{"formula": "K2Li2SSe", "sg": "P4mm", "xc": "r2SCAN", "mean Bader basin volume (K) [Å³]": 22.2, "mean Bader basin volume (Li) [Å³]": 3.8, "mean Bader basin volume (Se) [Å³]": 44.5, "mean Bader basin volume (S) [Å³]": 41.3}
{"formula": "Br6MgNpTl", "sg": "P-31c", "xc": "r²SCAN+rVV10", "nearest neighbours (Mg–Br) [Å]": 2.68, "nearest neighbours (Np–Br) [Å]": 2.90, "nearest neighbours (Tl–Br) [Å]": 3.26}
{"formula": "AgGaSeS", "sg": "Cc", "xc": "r²SCAN shifted to the HSE06 gap", "refractive index at 589 nm (at 27° from c)": 2.76, "refractive index at 589 nm (along b)": 2.88, "refractive index at 589 nm (at 10° from a)": 2.90}
{"formula": "Br2CsFHg", "sg": "P21/m", "xc": "r²SCAN+rVV10", "nearest neighbours (Hg–F) [Å]": 2.12, "nearest neighbours (Hg–Br) [Å]": 2.52, "nearest neighbours (Cs–F) [Å]": 2.86}
{"formula": "Cs2CeGdS4", "sg": "P-3m1", "xc": "r²SCAN+rVV10", "mean electron mass [m_e]": 0.64}
{"formula": "O3Y2", "sg": "P21/m", "xc": "r2SCAN", "energy of formation [eV/atom]": -3.8, "experimental value": "O3Y2 (cubic, Ia-3): formation enthalpy -455.4 kcal/mol (298 K)"}
{"formula": "PdSr2Zn7", "sg": "P-4m2", "xc": "r2SCAN", "reflectance (450 nm) [%]": 62, "reflectance (550 nm) [%]": 75, "reflectance (633 nm) [%]": 76, "reflectance (650 nm) [%]": 77}
{"formula": "Y2Cu3Ga6", "sg": "P-62m", "xc": "r2SCAN", "reflectance (450 nm) [%]": 53, "reflectance (550 nm) [%]": 52, "reflectance (633 nm) [%]": 53, "reflectance (650 nm) [%]": 54}